SiH3SiH2SiH2 on the Si-terminated IrSi(011) surface (axes b < a < c) with a precoverage of 8.9 Cl per nm², 1.57 nm² cell; rev-vdW-DF2; shortest Si–Ir bond length between adsorbate and surface: 2.39 angstrom; shortest H–Ir bond length between adsorbate and surface: 1.71 angstrom; maximum Si-H bond length within the adsorbate: 1.75 angstrom; maximum Si-Si bond length within the adsorbate: 2.37 angstrom
SiF on Ir(100); rev-vdW-DF2; shortest Si–Ir bond length between adsorbate and surface: 2.43 angstrom; length of the F–Si bond in the adsorbed state: 1.60 angstrom